First-principles data

[DFT (r2SCAN)] cotunnite HfO2 (space group Pnma), Gd at the Hf position, 1 in 8: M_tot per cell = 6.034 μB, largest local spin magnetic moment μ_spin = 6.723 μB